Calculated properties

We ran GGA-PBEsol on Li₄AsP₃Se₈ in Cm and found that its average distance d_avg from As to the 3 nearest atoms is 2.490 Å and its average distance d_avg from P to the 3 nearest atoms is 2.355 Å.